DFT results

| Crystal | Space group | Theory | Mixing energy relative to MgZrIrAl and MgHfIrAl in the F-43m structure [meV/atom] |
|---|---|---|---|
| Mg3Hf2ZrIr3Al3 | Imm2 | r2SCAN+D3(BJ)-ATM | -0.093 |